Calculated properties

appearance of F⁺ from gaseous FeF2(CO)3 under electron impact (co-products: FeF(CO)3 + 2 e⁻) by B2GP-PLYP-D3(BJ)//ωB97X-D3(BJ) (remark: not checked against measurements; a ground state's spin is unsure; spin-contaminated) => thermodynamic threshold (T = 0 K) 21.31 eV
substitutional B on the Ti site 4.2 Å below the Si-terminated C49-TiSi2(021) surface, axes a < c < b, B relaxes off the site by rev-vdW-DF2 (remark: this method missed its lab check on pure metals; the real surface would probably be partly covered by its own adatoms; metastable, as a structure with a displaced host atom lies lower) => substitutional impurity formation energy (μ_B set by gaseous BH3 minus 3/2 H2, μ_Ti by bulk solid Ti) 3.29 eV